- pristine monoclinic ZrO2(-111), C atom (bonded to 3 H and C; 2.1 Å above the adsorbate-free surface's top heavy atom; one of 2 alike) of intact adsorbed GaEt3, surface coverage 0.75 nm⁻²: r²SCAN+rVV10 shortest C–H bond 1.09 angstrom, largest bonded C–H distance 1.10 angstrom, C-C bond distance 1.53 angstrom
- Ni_n cluster (n = 6) on a clean wurtzite ZnO(10-10) slab, not reacted with the substrate: DFT-PBEsol (remark: the same calculation in r2SCAN+rVV10 missed its lab check) energy change on going from the flat-lying to the heaped or upright form -0.18 eV
- rhombohedral InGaZnO4 (R3m) with Ta substituting for 25% of the Zn (3.1×10²¹ dopants per cm³), gallium and zinc occupying different crystal layers, neutral dopant superlattice, r2SCAN cell parameters of the undoped host, site symmetry m (Cs), SOC excluded: HSE06 on r²SCAN geometries (remark: not checked against measurements; another form is close in energy, and other methods may prefer it; unreliable, as the coarse k-mesh may polarize the carriers falsely) CB edge exchange splitting (minority spin minus majority spin) 0.095 eV
- diamond cubic Si in Fd-3m, Ag on Si's site, charge +1, spin 1, about Cs symmetry, nucleus: Si with 3 Si at 2.33 to 2.35 Å and 1 Ag at 2.49 Å, with the most spin: r²SCAN on HSE06 geometries (remark: the ground state is unsure) atomic spin population (Voronoi partitioning) 0.297 electrons
- Si–O bond cleavage in SiF3-OTi(OH)3 (titanium silicate cluster model) by HF2⁻ in aqueous solution, 3 additional explicit water molecules, 1 M etchant, associative mechanism: PBE0-D3(BJ)/SMD//B3LYP-D4 (remark: this method missed its lab check; includes the metal's uptake of water; the metal may hold too few waters; forms with a further bridge, which can be much lower, were left out) Gibbs free energy change for forming the third intermediate (adduct) from the isolated reactants at 25 °C -32.8 kJ/mol, relative Gibbs energy of TS4 (Si-O bond breaking, 25 °C, separated reactants set to zero) 9.6 kJ/mol, relative free energy of the product complex (PC) at 25 °C, with the sum of the isolated reactants set to zero -19.4 kJ/mol
- rutile (TiO2), Tc(Ti), charge -2, spin 3/2, about Cs symmetry, nucleus: O with 2 Ti at 1.93 to 1.95 Å and 1 Tc at 2.00 Å, 2.0 Å from the atom with the most spin: r²SCAN on HSE06 geometries (remark: this charge is never the stable one) CQ(¹⁷O) -2.22 MHz, atomic spin population (Voronoi partitioning) 0.073 electrons
- α-cristobalite SiO2(101) with 4.9 single silanols per nm², etch step (*O)SiF3 + HF(g) + H2O(g) → *OH + H2O(g) + SiF4(g) (HF breaking the last Si-O back bond, with H2O as the proton's relay), 1.63 nm² cell: RPBE//r²SCAN+rVV10 (remark: r2SCAN+rVV10 missed its lab check on barriers; a barrierless path may exist; a higher saddle may lie on the way; the saddle covers only a later part of the step; the saddle covers only part of the step) activation energy from the adsorbed state 0.84 eV, transition-state energy relative to the separated reactants 0.10 eV, ΔE‡_rev (adsorbed products → TS) 0.69 eV, overall activation energy (maximum energy rise from any state to any later state, desorption included) 0.84 eV
- orthorhombic RhSi in Pnma, V_Rh–C complex, C surrounded by 4 Si and 1 Rh, with matrix Si pushed off the lattice sites: DFT-r2SCAN (remark: rough, from a coarse k-mesh) relaxation volume -1.1 Å3
- a shorted capacitor of wurtzite Ga0.67Sc0.33N (0001) between Si-ended CoSi2(111) electrodes, 8 cation planes thick, ordered alloy with zigzag chains of the rarer cation, fluorite-type CoSi2 strained to fit the film, abrupt single-domain model: PBEsol on r²SCAN+rVV10 geometries (remark: the same calculation in r2SCAN+rVV10 missed its lab check; includes any change in the interface's bonding) n-type SBH difference between polarization states (away from minus toward the electrode) -0.56 eV
- Cu-doped ZnTe (F-43m, 6.25% of Zn sites substituted, 1.1×10²¹ cm⁻³), periodic dopant array, charge state q = 0, cell fixed to the undoped r2SCAN+rVV10 lattice, no SOC: TASK on r²SCAN geometries (remark: not checked against measurements) energy shift upon doping of the lowest component of the split valence band maximum -0.604 eV, VBM spectral weight (lowest split component) 12 %, dopant-induced energy shift of the second-lowest-lying state split from the valence-band edge 0.253 eV, VBM spectral weight (second split component from the bottom) 85 %
- gas-phase conversion of SiH3N(CH3)2 to SiH3OCH(CH3)2 via protonolysis by CH3CH(CH3)OH with release of HN(CH3)2: r²SCAN-D4//ωB97X-D3(BJ) ΔH_rxn at 298 K -41.9 kJ/mol
- β-Ga2O3 (C2/m) with P on 1.67% of the Ga sites (6.3×10²⁰ cm⁻³), periodic array of neutral dopants, site beside 4 O, at the undoped r2SCAN lattice, site symmetry m, no spin-orbit coupling: LAK on r²SCAN geometries (remark: not checked against measurements) Fermi level position above the CBM (pristine host, same electron density, compensating jellium) 1.194 eV
- Al(111)-supported Nb4 cluster, minimum-energy configuration found, non-reacted with the surface: r²SCAN+rVV10 (remark: this method missed its lab check; rests on an intact structure that is metastable against reacting with the surface) cluster binding energy per atom vs. separated adatoms on the surface (positive = bound) 1.45 eV, single-atom removal energy, referenced to an isolated adatom on the surface 1.60 eV, E_f/atom, referenced to the bulk metal 1.65 eV, binding energy per atom relative to free atoms (positive = bound) 5.11 eV, fragmentation energy into adsorbed clusters of 2 and 2 atoms 1.64 eV
- HfZrO4 in Pc, Sc on Hf's site next to a vacancy of O, polar orthorhombic phase, Hf and Zr in alternate (001) planes, charge 0, spin 1/2, on the O site with 2 Hf and 1 Zr at a mean 2.11 Å, about C1 symmetry, nucleus: O with 2 Hf at 2.02 to 2.20 Å and 1 Zr at 2.15 Å, 4.06 Å from the atom with the most spin: PBEsol on HSE06 geometries ¹⁷O A_iso -6.26 MHz, ¹⁷O anisotropic hfi parameter (A∥ − a)/2 -1.65 MHz, CQ(¹⁷O) 1.45 MHz, atomic spin population (Voronoi partitioning) 0.035 electrons
- Ni3Si in the amorphous state, melt-quenched, collinear ferromagnetic initialisation: DFT-PBEsol (remark: one sample is partly crystalline; a learned potential made the glass) average absolute local moment 0.00 μ_B, largest local magnetic moment magnitude 0.00 μ_B
- rutile GeO2, Pd(Ge), charge -1, spin 1/2, about C2h symmetry, nucleus: O with 3 Ge at 1.84 to 1.90 Å, 4.4 Å from the atom with the most spin, mean of 2 alike: DFT-HSE06 p contribution to the site's PAW-sphere spin magnetisation 0.008 electrons
- reaction 2 MoOCl4(g) + 9/4 (CH3)3CNH2(g) → Mo2N(s) + CH3C(CH2)CH3(g) + 5/4 CH3C(CH2)NH2(g) + 3/4 CO2(g) + 1/2 CO(g) + 8 HCl(g): rev-vdW-DF2 (remark: this method missed its lab check, putting depositions too far uphill) electronic contribution to the reaction energy 5.66 eV, Gibbs free energy of reaction at 200 °C and 1 bar partial pressure of each gas -0.18 eV, Gibbs free energy of reaction at 300 °C and 1 bar partial pressure of each gas -1.20 eV, Gibbs free energy of reaction at 400 °C and 1 bar partial pressure of each gas -2.22 eV
- amorphous In-Ga oxide (In:Ga = 1:5), O atom (bonded to 2 Ga; 2.79 Å from the defect) at an O vacancy holding one H (charge -1; as H on metal; the missing O was bonded to 1 In and 2 Ga; nearest metals In at 1.8 Å, Ga at 2.0 Å, Ga at 2.2 Å, Ga at 3.3 Å and Ga at 3.5 Å): HSE06 on r²SCAN geometries (remark: such values missed their lab check; a learned potential made the glass; metals trap two of the electrons, and in HSE06 such forms are almost never as stable as charge +1) ¹⁷O QCC (C_Q) -6.15 MHz
- reaction H2O2 + W(O)2(OH)(NHW(O)2(OH)) → W(O)2(OH)(NH2) + W(O)2(OH)(OOH) in aqueous solution, 1 mol dm⁻³ in pure water, undissociated forms, no explicit solvent: ωB97M-V/C-PCM//B3LYP-D4 (remark: checked against only a few measurements) free-energy change ΔG from reactants to products at 25 °C -34.5 kJ/mol
- cubic Y2O3 in Ia-3, Ca on Y's site, on the Y site with 6 O neighbours at a mean 2.28 Å, net spin 1 μB at charge 0 and 0 μB at charge -1: HISS (remark: the same atoms are lower as another defect; the host also self-traps holes; from an extrapolated curve; such barriers missed their lab check, and real ones can be far lower) classical barrier for hole capture at charge state -1 (configuration-coordinate diagram) 0.01 eV, Marcus barrier for valence-band hole capture by the -1 charge state 0.01 eV
- O2 adsorbed on bare amorphous Al2O3, coverage 0.90 per nm², intact: r²SCAN+rVV10 (remark: one small patch, and a learned potential made the glass) net Bader charge of the adsorbate -0.05 e, shift in the local vacuum level above the surface upon adsorption -0.35 eV, absolute net spin population of the adsorbate from Hirshfeld analysis 1.91 μ_B
- amorphous In-Ga-Zn-O (In:Ga:Zn = 2:1:3), Zn atom (bonded to 4 O; 3.82 Å from the defect) at an O vacancy (charge +2; the missing O was bonded to 2 In and 1 Zn; nearest metals Zn at 2.1 Å, In at 2.4 Å, In at 2.8 Å, Zn at 3.1 Å and Zn at 3.1 Å): LAK on r²SCAN geometries (remark: such values missed their lab check; a learned potential made the glass; includes a lasting rearrangement of the glass) C_Q (e²qQ/h) of ⁶⁷Zn -15.8 MHz
- NO on PF3-precovered Ru(0001) (2.9 PF3/nm²), in-plane cell area 1.02 nm²: optB88-vdW//rev-vdW-DF2 (remark: the same calculation in rev-vdW-DF2 missed its lab check on clean surfaces) binding energy to the surface (negative if bound) -2.77 eV, shift in adsorption energy vs. the clean surface (positive if weaker) 0.02 eV
- shorted parallel-plate capacitor made of (0001)-oriented WZ Ga0.67Sc0.33N and (001)-oriented, aluminum-terminated RuAl electrodes, 8 cation monolayers, alloy ordered with zigzag chains of the minor cation, misfit taken up by straining the CsCl-type RuAl, atomically abrupt interfaces, no domain walls: PBEsol on r²SCAN+rVV10 geometries (remark: not checked against measurements) electric field in the film perpendicular to the interfaces (positive in the polarisation direction) -1.1 MV/cm